Calculated properties

1. Cu in Fm-3m, Mn-B pair (Mn on Cu's site and interstitial B), 108-site supercell, 4.07 Å apart, sharing 1 host neighbour, B beside 6 Cu: r2SCAN meta-GGA local magnetic moment on Mn 3.92 μB, local magnetic moment on B 0.00 μB
2. hexagonal niobium disilicide in P6_222, Mn diffusion via vacancies, substituting for Nb, as a complex with a vacant Nb site: RPBE on r²SCAN geometries Mn magnetic moment at the saddle point 1.78 μB